Tricarbonyl(1,3-cyclohexadiene)ruthenium adsorbed on clean Ru(0001) (supercell area of 1.01 nm²) was studied in r2SCAN+rVV10, where its shortest distance from the molecule's Ru to the surface's Ru equals 2.76 Å.